DFT results

We ran r2SCAN+U+rVV10 shifted to the HSE06 gap on Mn(H2PO4)2·2H2O (P21/c, no. 14) and found that its long-wavelength refractive index is 1.56, its optical permittivity ε_opt is 2.43, its refractive index at 589 nm is 1.57, its optical anisotropy Δn in the long-wavelength limit is 0.053, its optical anisotropy Δn (589 nm) is 0.054 and its Abbe number (νd) is 82. When ScPd5 (Cmmm, no. 65) is calculated with r2SCAN meta-GGA, the real part ε1 of the complex permittivity for 633 nm light is 0.33 and the imaginary dielectric function ε2(633 nm) is 18. We ran r2SCAN meta-GGA on HfZr3C4 (Pm-3m) and found that its average QTAIM atomic volume of Hf is 11.5 Å^3, its average QTAIM atomic volume of Zr is 11.4 Å^3 and its average QTAIM atomic volume of C is 14.4 Å^3. When KAgPuBr6 (P-31c, no. 163) is calculated with r2SCAN+U, the calculated smallest direct gap is 0.55 eV and the calculated fundamental gap including spin–orbit effects is 0.73 eV. When Ti3Ni4Bi2Sb2 (I-42m) is calculated with r2SCAN meta-GGA, the pressure derivative of the band gap is 1.7 meV/GPa, the calculated band-gap deformation potential dE_g/d ln V is -0.20 eV, the calculated derivative of the smallest direct gap with respect to ln V is -1.16 eV and the hydrostatic bulk modulus is 117 GPa. We ran r2SCAN+rVV10 on Tl3CeBi2S6 (C2/m, no. 12) and found that its volume per atom is 27.2 Å³/atom. We ran r2SCAN+U on Rb2UI2Cl4 (I4/mmm, no. 139) and found that its n-type DOS effective mass is 19 m₀, its effective conduction band density of states (300 K) is 2.1e+21 cm⁻³, its spacing of the two lowest conduction bands in the spin channel of the CBM is 0.35 eV, its exchange splitting between the conduction band minima of the two spin channels is 0.92 eV, its hole mass is 14 m₀ and its hole DOS effective mass is 8.3 m₀. When K3MgV2F9 (P-3m1) is calculated with r2SCAN+U, the magnetic moment per atom is 0.00 μB per atom. When C20H26MnN4O12S2 (P-1) is calculated with r2SCAN+rVV10, the effective mass mn* for electrons 2° away from the a axis is 16 m₀. When FeV2O4 (I41/a, no. 88) is calculated with r2SCAN+U, the bulk modulus B0 is 183 GPa. We ran r2SCAN meta-GGA on Y2CrO6 (I-42m, no. 121) and found that its calculated Eg is 2.62 eV. We ran r2SCAN+rVV10 on HgReO4Cl (C2/m) and found that its minimum Re–O interatomic distance is 1.72 Å, its minimum Hg–O interatomic distance is 2.12 Å and its minimum Hg–Cl interatomic distance is 2.32 Å. We ran r2SCAN meta-GGA on La8Co2Pt3 (C2/m, no. 12) and found that its worst-axis resistivity scaling figure of merit ρ0 × λ is 31.5 ×10⁻¹⁶ Ω m². We ran r2SCAN meta-GGA on Fe2Ni (Pnma, no. 62) and found that its C44 is 109 GPa, its C55 is 45.5 GPa and its C66 is 92.7 GPa. When Y2Pd3Zn (P63/mmc, no. 194) is calculated with r2SCAN meta-GGA, the imaginary part of the interband dielectric function at 0.5 eV is 46, the imaginary part of the interband dielectric function at 0.75 eV is 40, the imaginary part of the interband dielectric function at 1 eV is 38, the imaginary part of the interband dielectric function at 1.25 eV is 26, the imaginary part of the interband dielectric function at 1.5 eV is 25 and the imaginary part of the interband dielectric function at 2 eV is 19. When V4AlSnC2 (P-6m2, no. 187) is calculated with r2SCAN meta-GGA, the volume-normalized absorption cross section of a small nanosphere in water (400–700 nm) is 13 μm²/μm³ and the volume-normalized absorption cross section of a small nanosphere in water (700–1350 nm) is 6.1 μm²/μm³. We ran r2SCAN meta-GGA on K2BaPbF8 (P2/m, no. 10) and found that its n-type DOS effective mass is 1.6 m₀, its effective conduction band density of states (300 K) is 5.1e+19 cm⁻³, its splitting between the lowest and second-lowest conduction bands is 4.48 eV, its hole mass is 6.8 m₀, its hole DOS effective mass is 15 m₀ and its effective valence band density of states (300 K) is 1.4e+21 cm⁻³. We ran r2SCAN meta-GGA on Ag2SeO4 (Fddd, no. 70) and found that its occupation n_4d per Ag atom is 9.9, its Ag 4d-band center vs. VBM (occupied states) is -1.60 eV, its occupation n_4p per Se atom is 1.4, its Se 4p-band center vs. VBM (occupied states) is -6.85 eV, its occupation n_2p per O atom is 4.9 and its O 2p-band center vs. VBM (occupied states) is -3.93 eV. When Ir2CrGe (I4/mmm) is calculated with r2SCAN meta-GGA, the volume-normalized absorption cross section of a small nanosphere in water (400–700 nm) is 7.0 μm²/μm³ and the volume-normalized absorption cross section of a small nanosphere in water (700–1350 nm) is 2.2 μm²/μm³. We ran r2SCAN meta-GGA on PaVCo2H6 (R-3m) and found that its enthalpy of formation is -0.31 eV per atom. We ran r2SCAN meta-GGA on BaPu(PO4)2 (C2/m, no. 12) and found that its magnetic moment per atom is 0.33 μB per atom. We ran r2SCAN with spin–orbit coupling on C4H2CsN3O4 (P21/c) and found that its hole-band spin splitting is 0.00 meV, its valence-band linear Rashba/Dresselhaus spin-splitting coefficient is 0.00 eV Å, its SOC-induced conduction-band spin splitting is 0.00 meV and its spin-splitting parameter α of the conduction band is 0.00 eV Å. When BaAcNpO6 (P-31c, no. 163) is calculated with r2SCAN meta-GGA, the r2SCAN-calculated gap in the absence of spin-orbit effects is 1.41 eV. We ran r2SCAN+rVV10 on Li3NdHo2Te6 (C2/m, no. 12) and found that its ΔE(VB1–VB2) is 0.00 eV. We ran r2SCAN+U on LiFe2F6 (P42/mnm, no. 136) and found that its magnetic moment per atom is 0.00 μB per atom. When CaCuSi (Imm2, no. 44) is calculated with r2SCAN meta-GGA, the Bader partial charge averaged over Ca sites is 1.35 e, the Bader partial charge averaged over Cu sites is -0.49 e and the Bader partial charge averaged over Si sites is -0.86 e. When MgCo2Ga (P4/mmm, no. 123) is calculated with r2SCAN meta-GGA (remark: With all its spins parallel, the crystal lies 54 meV per spin above this order in r2SCAN, which is far less than in the model. So its spins don't follow the model, and none of these values can be relied on), the Curie–Weiss temperature is -956 K. When Hf2CoSi2 (C2/m, no. 12) is calculated with r2SCAN meta-GGA, the fractional change in magnetic moment per fractional change in volume is 2.68 and the hydrostatic bulk modulus is 173 GPa. We ran r2SCAN+U on KU(PO4)2 (R-3, no. 148) and found that its Bader partial charge averaged over K sites is 0.92 e, its Bader partial charge averaged over U sites is 3.03 e, its Bader partial charge averaged over P sites is 3.86 e and its Bader partial charge averaged over O sites is -1.46 e. When Zr2RhPt3Si4 (P-4m2, no. 115) is calculated with r2SCAN meta-GGA, the calculated Eg is 0.00 eV. When LaNpSn6 (P4/mmm, no. 123) is calculated with r2SCAN meta-GGA, the N(EF) including spin-orbit coupling is 0.62 per eV per atom. We ran r2SCAN+rVV10 on Sr2GaGeAs (P21/m, no. 11) and found that its real part ε1 of the complex permittivity for 633 nm light is 7.9 and its imaginary dielectric function ε2(633 nm) is 9.7.